Calculated properties

Formula	Space group	System	Theory	Unpaired electron count excluding 4f shells at charge +2	Unpaired electron count excluding 4f shells at charge +1	Unpaired electron count excluding 4f shells at charge 0	Unpaired electron count excluding 4f shells at charge -2
V$_{2}$O$_{11}$Se$_{2}$	C2/c	substitutional Dy on the vanadium site (Dy$_{\mathrm{V}}$)	r²SCAN with HSE06 band edges	0.00	1	0.00	0.00